At the r2SCAN level, a (101̄0)-oriented surface of trigonal Ru₃Ir₂Co intermetallic in No. 164 (slab thickness = 9.2 Å) shows a work function φ of 4.80 eV.

According to PET-OMAD-S (machine-learned potential), an Au-for-Ag substitution (site 1 of 2) in tetragonal Ag₂CuAsS₄ in No. 82 (1/8 substitution) has a substitutional energy of 0.46 eV.